## tetragonal HfVGe (001) surface [I4/mmm, no. 139], outermost layer Hf, subsurface Ge
r2SCAN results
half the trace of the surface stress tensor (tensile positive): -1.9 N/m

## YFe2Ge2 [I4/mmm], (001) surface, ending in half a plane of Y over Ge
r2SCAN results
μ_loc (topmost Fe atoms): 2.76 μB

## Sc5SbSe5 [C2/m], (001) surface, ending in half a plane of Se over Sc and Se
r2SCAN results
half the trace of the surface stress tensor (tensile positive): 0.2 N/m

## CaCu5-type YCu5 (10-10) surface, outermost layer YCu, subsurface Cu
r2SCAN results
work function: 3.31 eV

## TaTiGaC [P63/mmc, no. 194], random-alloy phase
r2SCAN results
V/N: 13.8 A^3/atom

## HfSiO4, diffusion of interstitial argon, zircon-type, q=0
r2SCAN results
remark: this method missed its lab check
diffusion barrier along [0 0 1]: 0.02 eV

## MgSi2B12 [Pnma], In on Si's site, site 4c at 0.08 0.25 0.87, in the growth that favours it most
r²SCAN with HSE06 band edges results
remark: further charges may be stable
formation energy in the 0 charge state with the Fermi level at the valence band maximum: 3.10 eV
formation energy in the -1 charge state with the Fermi level at the valence band maximum: 4.59 eV

## orthorhombic LaTaO4 [Cmc21, no. 36], La_i center
HSE06 results
remark: The perfect crystal gains by a distortion that a defect or a carrier set off in another calculation, so it is probably unstable at 0 K, and these numbers are for the undistorted form
charge-state transition level (3+/2+) referenced to the VBM: 4.52 eV
charge-state transition level (3+/2+) under the CBM: 0.44 eV

## monoclinic AgGe2As3 (001) surface [Cc, no. 9], outermost layer 3 As, subsurface AgGe2 and, on the other side, outermost layer AgGe2, subsurface 3 As
r2SCAN results
average surface energy of the two slab faces: 0.52 J/m2
average tensile surface stress (τ_11 + τ_22)/2: 0.8 N/m

## anti-Ruddlesden-Popper Ca4Sb2O [I4/mmm, no. 139], V_Sb center
r²SCAN+rVV10 with HSE06 band edges results
remark: further charges may be stable
FWHM at 300 K of the luminescence from electron capture by a centre of charge +2: 0.34 eV

## trigonal Ba3O2S (10-11) surface [P-3m1, no. 164], outermost layer half a layer of S, subsurface Ba
r2SCAN results
occupied surface-state energy relative to the VBM: 0.27 eV
half the trace of the surface stress tensor (tensile positive): 1.0 N/m

## angelellite (Fe4O3(AsO4)2) [P-1, no. 2], (001) slab, outermost layer O, subsurface Fe and, on the other side, outermost layer O, subsurface FeO
r²SCAN+U results
average surface energy of the two slab faces: 0.85 J/m2
occupied surface-state energy relative to the VBM: 0.47 eV
E_CBM − E_SS (lowest unoccupied surface state): 0.42 eV
average tensile surface stress (τ_11 + τ_22)/2: 0.8 N/m